DFT results

HSE12 run on GeInTe3 (space group P-31m), 2D sheet, 2L finished: theoretical E_g^dir = 1.620 eV
DFT (PBEsol) run on Y2Pt4ZnGa3 intermetallic (space group C222), Ge_Ga (8-fold site), 1 in every 9 substituted finished: length of lattice vector a = 5.724 Å, b-axis lattice constant = 5.725 Å, unit cell dimension c = 10.96 Å, ⟨d_NN⟩ (dopant site, 8-fold coordination) = 2.706 Å, ΔV_atom/V_atom = 0.009 %
DFT (r2SCAN) run on TiW2Mn (space group P4/nmm), (100) surface, 4.3 Å film (remark: doubtful) finished: γ_surf = 2.63 J/m^2
DFT (PBEsol) run on BaCa2P2 (space group P-3m1), (10-11) surface, 7.2 Å film finished: VBM depth below vacuum = 3.38 eV
r2SCAN+D3(BJ) run on S5SeTe2Zr4 (space group Pm), 2D sheet, 1-layer slab finished: VBM depth below vacuum = 5.35 eV
DFT (r2SCAN) run on Sc2GaAlN4 (scandium gallium aluminum nitride) (space group C2/m), (010) face, 6.1 Å slab finished: electron affinity = 2.31 eV
DFT (PBEsol) run on AsIn4PSb2(11-20) (space group P3m1), 6.6 Å slab finished: VBM depth below vacuum = 5.04 eV
DFT (r2SCAN) run on TaWMo2 intermetallic (space group Imm2), neutral N_i, 36-site supercell, all Δμ = 0 relative to the elemental phases finished: E_f = -0.06 eV
optB88-vdW run on Cr3Si-type Nb3Rh, Au_Rh, Au doping level: 25% finished: DOS near E_F (about ±0.4 eV) = 1.038 states/eV per atom
DFT (PBEsol) run on CsZnAs (cesium zinc arsenide) (space group P4/nmm) finished: polycrystalline shear modulus in the Voigt-Reuss-Hill approximation = 14.71 GPa, isotropic Young's modulus in the Voigt–Reuss–Hill (VRH) scheme = 34.84 GPa, elastic tensor component C11 = 54.89 GPa, elastic tensor component C12 = 10.09 GPa, elastic tensor component C13 = 10.28 GPa, elastic tensor component C33 = 17.55 GPa
DFT (r2SCAN) run on Ag2GeHgS2Te2 (space group C2) finished: crystallographic density D_x = 6.106 g/cm³, average nearest-neighbor distance ⟨d_NN⟩ = 2.480 Å, length of lattice vector a = 8.673 Å, b-axis lattice constant = 11.57 Å, unit cell dimension c = 6.027 Å, ∠(a, c) of the conventional cell = 133.4 deg
hybrid DFT (HSE06) run on Ba2Ni3PdP8 (space group P-4m2) finished: theoretical band gap = 0.00 eV
DFT (PBEsol) run on VTlF2 (vanadium thallium fluoride) (space group R-3m), (11-20) face, 6.5 Å slab finished: γ_surf = 0.63 J/m^2
SevenNet-0 (machine-learned potential) run on Hf2Ti4SiGeO16 (space group Immm) finished: Debye temperature (elastic) = 629.0 K
r2SCAN+SOC run on LaRhAgGa2 (space group Cmme), Cu substituting for Ag, 1 in 6 (remark: doubtful: it includes the strain energy of another functional's geometry) finished: energy of substitution = -0.34 eV
DFT (r2SCAN) run on MnIrCoAl intermetallic (space group F-43m), (110) face, 10.3 Å slab finished: DOS near E_F (about ±0.2 eV) = 0.582 states/eV per atom, spin polarization near the Fermi level = 6.35 %, largest single-site spin moment (m_max) = 3.873 μ_B
DFT (r2SCAN) run on 1T-titanium disulfide, Ru_Ti, 1 in every 9 substituted (remark: doubtful: the moment doesn't fit the electron count, so bands are partly filled on this k-mesh) finished: theoretical energy of the lowest unoccupied state relative to the highest occupied state = 0.000 eV
hybrid DFT (HSE06) run on In6ReO12 (indium rhenium oxide) (space group R-3), neutral Cu_i, 38-atom supercell finished: theoretical energy of the lowest unoccupied state relative to the highest occupied state = 1.116 eV, total magnetic moment per cell = 3 μ_B, largest single-site spin moment (m_max) = 1.787 μ_B
SG4 run on NbWOs6 intermetallic (space group P-3m1) finished: cell volume per atom = 14.5 Å3/atom
DFT (r2SCAN) run on K2NaInSb2 (space group Cmce), neutral Sb vacancy (9-fold site), 24-atom cell finished: total magnetic moment per cell = 1 μ_B, largest single-site spin moment (m_max) = 0.101 μ_B
B1WC run on ZnCdSn2O6 (zinc cadmium tin oxide) (space group R3) finished: theoretical band gap = 2.54 eV
DFT (r2SCAN) run on ScMnFe4 intermetallic (space group F-43m), neutral Fe_Mn, 24-atom supercell finished: avg. 1NN radial relaxation around the defect (+ outward, − inward) = -0.019 Å, max. displacement of host atoms = 0.020 Å
hybrid DFT (HSE06) run on GeSi3Sn4 (space group Amm2), Al_Ge, 1 in every 4 substituted finished: theoretical maximum gap around the Fermi energy = 0.432 eV, theoretical energy of the lowest unoccupied state relative to the highest occupied state = 0.000 eV
SevenNet-0 (machine-learned potential) run on CoPt2Ni3 intermetallic (space group P-3m1) finished: polycrystalline shear modulus in the Voigt-Reuss-Hill approximation = 68.64 GPa, isotropic Young's modulus in the Voigt–Reuss–Hill (VRH) scheme = 189.1 GPa, elastic tensor component C11 = 429.5 GPa, elastic tensor component C12 = 268.3 GPa, elastic tensor component C13 = 146.1 GPa, elastic tensor component C33 = 377.6 GPa
DFT-LDA run on As4Ga6InSb3 (space group P1), neutral V_Sb (site 1 of 3), 28-site supercell, all Δμ = 0 relative to the elemental phases (remark: doubtful: it includes the strain energy of another functional's geometry) finished: E_f = 2.83 eV
DFT (r2SCAN) run on As2Ga5P3(100) (space group C2), 4.4 Å slab finished: γ_surf = 1.39 J/m^2
HSE06+D3(BJ) run on ClI5Zr2 (space group Amm2) finished: theoretical energy of the lowest unoccupied state relative to the highest occupied state = 0.773 eV
PBEsol+DMFT run on ScCoRhSn intermetallic (space group Pmmm) (remark: doubtful: the result may owe much to the strain of another method's geometry) finished: quasiparticle mass renormalisation = 1.642
hybrid DFT (HSE06) run on AgAtCa2O6 (space group R3), Cl_At, 1 in every 4 substituted (remark: doubtful: it includes the strain energy of another functional's geometry) finished: energy of substitution = 5.47 eV
SevenNet-l3i5 (machine-learned potential) run on Sc9ZrIn2 intermetallic (space group P4/mmm), Y_Sc (site 1 of 4), 1 in every 18 substituted finished: energy of substitution = 0.29 eV
HSE03 run on MgMo4Ir5 intermetallic (space group P4/mmm), (110) face, 3.9 Å slab (remark: doubtful: it includes the strain energy of another functional's geometry) finished: γ_surf = 3.01 J/m^2
HISS run on SrCo2N2 (strontium cobalt nitride) (space group I4/mcm), (100) face, 6.0 Å slab finished: electron affinity = 2.08 eV